We ran LAK on r²SCAN geometries on an O atom (bonded to 1 In and 2 Ga; 2.45 Å from the defect) at interstitial H (charge -1; as a hydroxyl; nearest metals In at 2.6 Å, Zn at 2.6 Å, Ga at 2.7 Å, Ga at 2.8 Å and In at 3.0 Å) in amorphous InGaZnO4 (remark: such values missed their lab check; a learned potential made the glass; metals trap two of the electrons, and in HSE06 such forms are almost never as stable as charge +1; includes a lasting rearrangement of the glass) and found that its oxygen-17 quadrupolar coupling C_Q is 5.63 MHz.

We ran HSE06 on r²SCAN geometries on an O atom (bonded to 3 In at 2.06 to 2.25 Å) in In-Ga-Zn oxide (amorphous, 4:2:3 metal atomic ratio) (defect-free, melt-quenched sample 6) (remark: such values missed their lab check; a learned potential made the glass) and found that its oxygen-17 quadrupolar coupling C_Q is -4.69 MHz.

We ran LAK on r²SCAN geometries on an O atom (bonded to 1 In, 1 Ga and 2 Zn at 1.89 to 2.25 Å) in In-Ga-Zn oxide (amorphous, 2:1:3 metal atomic ratio) (defect-free, melt-quenched sample 1) (remark: such values missed their lab check; a learned potential made the glass) and found that its oxygen-17 quadrupolar coupling C_Q is 3.27 MHz.

When an O atom (bonded to 2 In, 1 Ga and 1 Zn; 3.21 Å from the defect) at an O vacancy holding one H (charge +1; as H on metal; the missing O was bonded to 2 In and 2 Zn; nearest metals Zn at 1.8 Å, In at 2.2 Å, Zn at 2.6 Å, In at 3.1 Å and Ga at 3.1 Å) in In-Ga-Zn oxide (amorphous, 3:1:1 metal atomic ratio) is calculated with LAK on r²SCAN geometries (remark: such values missed their lab check; a learned potential made the glass), the oxygen-17 quadrupolar coupling C_Q is 2.72 MHz.

We ran r2SCAN meta-GGA on an O atom (bonded to 4 In at 2.15 to 2.18 Å) in In-Ga-Zn oxide (amorphous, 4:1:1 metal atomic ratio) (defect-free, melt-quenched sample 4) (remark: such values missed their lab check; a learned potential made the glass) and found that its oxygen-17 quadrupolar coupling C_Q is 2.50 MHz and its EFG asymmetry parameter η is 0.05.

We ran r²SCAN with semicore states on an O atom (bonded to 2 In and 1 Ga at 1.81 to 2.13 Å) in a-InGaO (In:Ga = 3:1) (defect-free, melt-quenched sample 1) (remark: such values missed their lab check; a learned potential made the glass) and found that its oxygen-17 quadrupolar coupling C_Q is 5.09 MHz.

We ran LAK on r²SCAN geometries on an O atom (bonded to 2 In and 1 Ga; to 3 In and 1 Ga without the defect; 2.85 Å from the defect) at interstitial H (charge -1; as a hydroxyl; nearest metals Ga at 2.5 Å, In at 2.6 Å, In at 2.8 Å, In at 2.9 Å and In at 3.0 Å) in a-InGaO (In:Ga = 1:1) (remark: such values missed their lab check; a learned potential made the glass; metals trap two of the electrons, and in HSE06 such forms are almost never as stable as charge +1; includes a lasting rearrangement of the glass) and found that its oxygen-17 quadrupolar coupling C_Q is 5.14 MHz.

When an O atom (bonded to 1 In, 1 Ga and 2 Zn; 3.38 Å from the defect) at an O vacancy (charge 0; the missing O was bonded to 4 Zn; nearest metals Zn at 1.5 Å, Zn at 1.8 Å, Zn at 1.9 Å, Zn at 2.8 Å and Zn at 3.3 Å) in amorphous In-Ga-Zn oxide (In:Ga:Zn = 1:1:4) is calculated with r2SCAN meta-GGA (remark: such values missed their lab check; a learned potential made the glass), the oxygen-17 quadrupolar coupling C_Q is 1.52 MHz and the EFG asymmetry parameter η is 0.80.

We ran HSE06 on r²SCAN geometries on an O atom (bonded to 1 In, 1 Ga and 1 Zn; 2.42 Å from the defect) at an O vacancy (charge +2; the missing O was bonded to 1 In, 1 Ga and 2 Zn; nearest metals Zn at 2.4 Å, In at 2.5 Å, Zn at 2.7 Å, Zn at 2.9 Å and Ga at 3.0 Å) in In-Ga-Zn oxide (amorphous, 1:1:2 metal atomic ratio) (remark: such values missed their lab check; a learned potential made the glass; includes a lasting rearrangement of the glass) and found that its oxygen-17 quadrupolar coupling C_Q is 5.19 MHz.

We ran HSE06 on r²SCAN geometries on an O atom (bonded to 1 Ga and 3 Zn; 2.72 Å from the defect) at an O vacancy holding one H (charge +1; as H on metal; the missing O was bonded to 1 In, 1 Ga and 2 Zn; nearest metals Zn at 2.0 Å, Zn at 2.0 Å, Ga at 2.2 Å, In at 2.9 Å and Zn at 3.1 Å) in amorphous In-Ga-Zn oxide (In:Ga:Zn = 2:1:2) (remark: such values missed their lab check; a learned potential made the glass; includes a lasting rearrangement of the glass) and found that its oxygen-17 quadrupolar coupling C_Q is -4.20 MHz.

We ran HSE06 on r²SCAN geometries on an O atom (bonded to 3 In and 1 Zn; 2.59 Å from the defect) at interstitial H (charge -1; as H on metal; nearest metals In at 2.0 Å, In at 2.0 Å, In at 2.5 Å, In at 3.0 Å and Zn at 3.1 Å) in In-Ga-Zn oxide (amorphous, 10:1:1 metal atomic ratio) (remark: such values missed their lab check; a learned potential made the glass; usually not the lowest form at this charge) and found that its oxygen-17 quadrupolar coupling C_Q is -2.72 MHz.

We ran r2SCAN meta-GGA on an O atom (bonded to 1 In, 1 Ga and 1 Zn at 1.80 to 2.16 Å) in In-Ga-Zn oxide (amorphous, 2:3:1 metal atomic ratio) (defect-free, melt-quenched sample 1) (remark: such values missed their lab check; a learned potential made the glass) and found that its oxygen-17 quadrupolar coupling C_Q is 4.19 MHz and its EFG asymmetry parameter η is 0.89.

We ran r2SCAN meta-GGA on an O atom (bonded to 1 In, 1 Ga and 2 Zn; 2.93 Å from the defect) at interstitial H (charge -1; as a hydroxyl; nearest metals Zn at 2.4 Å, In at 2.7 Å, Ga at 2.7 Å, Zn at 2.7 Å and In at 2.8 Å) in In-Ga-Zn oxide (amorphous, 1:3:2 metal atomic ratio) (remark: such values missed their lab check; a learned potential made the glass; metals trap two of the electrons, and in HSE06 such forms are almost never as stable as charge +1; includes a lasting rearrangement of the glass) and found that its oxygen-17 quadrupolar coupling C_Q is 2.90 MHz and its EFG asymmetry parameter η is 0.77.

When an O atom (bonded to 1 In and 3 Zn; 3.18 Å from the defect) at interstitial H (charge -1; as a hydroxyl; nearest metals Zn at 2.3 Å, Zn at 2.3 Å, In at 2.5 Å, Zn at 2.6 Å and Zn at 2.6 Å) in a-InZnO (In:Zn = 1:5) is calculated with r2SCAN meta-GGA (remark: such values missed their lab check; a learned potential made the glass; it may ionize in a larger cell; metals trap two of the electrons, and in HSE06 such forms are almost never as stable as charge +1; includes a lasting rearrangement of the glass), the oxygen-17 quadrupolar coupling C_Q is 2.50 MHz and the EFG asymmetry parameter η is 0.80.

We ran HSE06 on r²SCAN geometries on an O atom (bonded to 3 Ga; to 1 In and 3 Ga without the defect; 3.33 Å from the defect) at interstitial H (charge -1; as a hydroxyl; nearest metals Ga at 2.6 Å, In at 2.7 Å, In at 2.8 Å, In at 2.9 Å and Zn at 2.9 Å) in In-Ga-Zn oxide (amorphous, 1:4:1 metal atomic ratio) (remark: such values missed their lab check; a learned potential made the glass; metals trap two of the electrons, and in HSE06 such forms are almost never as stable as charge +1; includes a lasting rearrangement of the glass) and found that its oxygen-17 quadrupolar coupling C_Q is 5.92 MHz.

When an O atom (bonded to 1 In and 2 Ga; 3.39 Å from the defect) at an O vacancy (charge +2; the missing O was bonded to 2 In and 2 Ga; nearest metals Ga at 2.0 Å, In at 2.4 Å, In at 3.0 Å, Ga at 3.1 Å and In at 3.3 Å) in a-InGaO (In:Ga = 1:5) is calculated with r2SCAN meta-GGA (remark: such values missed their lab check; a learned potential made the glass; includes a lasting rearrangement of the glass), the oxygen-17 quadrupolar coupling C_Q is 5.61 MHz and the EFG asymmetry parameter η is 0.43.